Calculations on hexagonal N2 W1 (P-6m2, #187) (ε_biax = +2.4% in the (10-10) plane) with WC yield a calculated bandgap energy of 0.83 eV. With DFT-PBEsol, we obtain for HfRuCuSi2 (I-4m2) (+2.25% biaxial strain in the (001) plane, other dimensions held) a calculated bandgap energy of 0.00 eV.